Calculated properties

At the r²SCAN level, rhombohedral Sr2Pd3Si (space group R-3m, No. 166) shows a magnetic moment per atom of 0.00 μ_B/atom.